Calculated properties

Q: What does r2SCAN meta-GGA give for lanthanum aluminum germanide (La2Al3Ge) [Pmm2]?
A: The bare Drude plasma energy is 3.17 eV, the minimum principal-axis bare plasma energy ħω_p,min is 2.78 eV, the lowest-energy plasmon is 13.13 eV, the −ε1/ε2 at 633 nm is 0.06, the fraction of incident sunlight absorbed by an opaque specimen is 48 % and the luminous transmittance T_lum for a 10 nm thin film is 30 %.